Calculated properties

r2SCAN+rVV10 predicts that the reaction C4H9S* → C4H8 + SH* at a full inhibitor layer of butanethiol (bound by BuSH + OH* → C4H9S* + H2O; 4.1 per nm²) on a-MoO₃ with 4.1 OH/nm² (Mo native oxide model) (1.46 nm² surface unit cell) (remark: may be too low, as electrons probably enter the slab's coarsely sampled conduction band; one patch of a glass that a learned potential made) has a length of the new H-S bond in the product of 1.35 Å.
r2SCAN+rVV10 gives the reaction C4H9S* → C4H8 + SH* at a full inhibitor layer of butanethiol (bound by BuSH + NH2* → C4H9S* + NH3; 3.4 per nm²) on Si(100)-(2×1) with one Si–NH₂ and one Si–H per dimer and all Si–NH₂ sites along the same edge of the row (1.18 nm² surface unit cell) a length of the new H-S bond in the product of 1.36 Å.